WSe3 (P4/ncc), -3% biaxial strain in the (001) plane; PBE+D3(BJ) (remark: doubtful: the gap is so narrow that the bands may be inverted); average electron effective mass 0.26 mₑ
orthorhombic distrontium silicide, (010) in-plane biaxial strain of -0.75%; PBE+D3(BJ); computed minimum direct band gap 0.350 eV
tetragonal Sr₂ZrSnO₆ (P4/mcc, #124); r²SCAN; average volume per atom 13.7 Å^3/atom
YSc5GaN7 (Cm); LDA (remark: doubtful: it includes the strain energy of another functional's geometry); ΔHf -2.02 eV/atom
Sn₃MgO₄, ultrathin sheet; RPBE+D3(BJ) (remark: doubtful); electron affinity χ 1.80 eV
orthorhombic Ru₂PtNi (Cmmm, #65), using the Fe₂PtNi cell parameters; r²SCAN; mean density of states in a window of roughly ±0.2 eV centred on EF 1.284 states/eV per atom; mean carrier speed at the Fermi energy 4.068 10⁵ m/s; spin polarisation of the electronic states near the Fermi level -0.69 %; highest spin moment of any atom 0.064 Bohr magnetons
rhombohedral HgRuPBi (R3m, #160); SevenNet-0 (machine-learned potential); ΔHf -0.03 eV/atom
trigonal ordered Si₀.₂₅Ge₀.₇₅ (P3m1, #156); LDA; ΔHf 0.02 eV/atom
monoclinic BiSb (bismuth antimonide) (P2₁/m, #11), -3% [001] uniaxial strain; PBE+D3; average volume per atom 32.9 Å^3/atom
tetragonal Tl₃CoF₆ (I4/mmm, #139); PBE+U; magnetic moment 0.00 μB per atom
tetragonal Be₁₂V (I4/mmm, #139), (001) in-plane biaxial strain of -1%; GGA-PBEsol; average volume per atom 8.2 Å^3/atom
trigonal TiSiC₂ (P3m1, #156), (0001) in-plane biaxial strain of +1.6%; PET-OMAD-S (machine-learned potential); average volume per atom 11.9 Å^3/atom
1T-hafnium disulphide (P3̄m1, #164), (0001) in-plane biaxial strain of +0.8%; PET-MAD-S 1.6+D3(BJ) (machine-learned potential); average volume per atom 22.6 Å^3/atom
orthorhombic NaLuMn₂O₆ (Pmn2₁, #31); PBE+U; ΔHf -2.41 eV/atom
cubic GdScFe₄ (F4̄3m, #216); MACE-MPA-0 (machine-learned potential) (remark: not the ground state); frequency of the lowest Γ-point optical mode (negative values denote imaginary frequencies) 134.0 1/cm
Li2TaNbO6 (C2/m); r2SCAN+rVV10; computed electronic band gap 4.13 eV
CoAg2 (Fm-3m); r²SCAN (remark: doubtful: it includes the strain energy of another functional's geometry); ΔHf 0.59 eV/atom
PdNiAuZn (F-43m); PET-OMat-S (machine-learned potential); elastic stiffness coefficient c11 137.8 GPa; elastic stiffness coefficient c12 153.8 GPa; elastic stiffness coefficient c44 83.73 GPa
hexagonal ordered Si₀.₅Ge₀.₅ (P6̄m2, #187), (0001) in-plane biaxial strain of -1.6%; GFN1-xTB (tight binding) (remark: doubtful: the gap is so narrow that the bands may be crossed or inverted); computed minimum direct band gap 1.061 eV
tetragonal CaF₂ (calcium fluoride) (P4₂/mnm, #136), (001) in-plane biaxial strain of +1.2%; r²SCAN; strain energy per atom 0.976 meV atom⁻¹; average in-plane stress (tensile positive) 1.274 GPa
tetragonal silicon disulfide (I4̄2d, #122); HSEsol; computed electronic band gap 3.94 eV
cubic AgPd₂Sn (F4̄3m, #216), using the AgCu₂Sn cell parameters; GGA-PBE; mean density of states in a window of roughly ±0.2 eV centred on EF 0.385 states/eV per atom; mean carrier speed at the Fermi energy 9.438 10⁵ m/s
chalcopyrite AgAlSe2 (I-42d), -4.5% biaxial strain in the (100) plane; PBE+D4 (remark: without LO-TO splitting); highest optical phonon frequency at Γ 377 1/cm
tetragonal LuFe₂B₂ (I4/mmm, #139); PET-OMat-S (machine-learned potential); ΔHf -0.47 eV/atom